First-principles data

1. Mo(c-CCHCHCHCH)(CO)2(NO) adsorbate on the (321) facet of Mo: rev-vdW-DF2 shortest Mo-Mo bond length at the adsorbate/surface interface 2.60 Å, minimum adsorbate–surface C–Mo distance 2.11 Å, minimum adsorbate–surface O–Mo distance 2.04 Å, minimum adsorbate–surface N–Mo distance 2.00 Å, maximum Mo-C bond length within the adsorbate 2.42 Å, largest C-C bond length inside the adsorbate 1.51 Å